First-principles data

According to DFT-r2SCAN, an O vacancy with added H and F near the a-SiO2/a-InGaZnO4 interface (1.3 Å into the amorphous InGaZnO4 from interface 1) (remark: one site in one model; a lower structure may be missing; not checked against measurements) has a binding energy (positive if bound) relative to a free H atom and a free F atom (charge +2 before and after) of 8.15 eV, a binding energy (positive if bound) relative to a free H atom and a free F atom (Fermi level at the VBM of amorphous InGaZnO4) of 8.15 eV, a binding energy (positive if bound) relative to a free H atom and a free F atom (Fermi level at mid-gap of amorphous InGaZnO4) of 8.15 eV and a binding energy (positive if bound) relative to a free H atom and a free F atom (Fermi level at the CBM of amorphous InGaZnO4) of 8.15 eV.
At the DFT-HSE06 level, an O vacancy with added H and F near the interface of amorphous Al2O3 on amorphous InGaZnO4 (0.4 Å into the amorphous Al2O3 from interface 2) (remark: one site in one model; includes a wider rearrangement of the stack; not checked against measurements) shows a binding energy (positive if bound) relative to a free H atom and a free F atom (charge +1 before and after) of 8.49 eV and a binding energy (positive if bound) relative to a free H atom and a free F atom (charge 0 before and after) of 8.61 eV.